{"compound": "YCu3As2", "space_group": "P-3m1, No. 164", "system": "at the lattice parameters of YCu3P2", "method": "PET-OMAD-S (machine-learned potential)", "remark": "without LO-TO splitting", "highest-frequency Γ mode without LO–TO splitting [cm-1]": 267}
{"compound": "TaNb3", "space_group": "Cmcm, No. 63", "method": "MACE-MPA-0 (machine-learned potential)", "remark": "without LO-TO splitting", "highest-frequency Γ mode without LO–TO splitting [cm-1]": 205}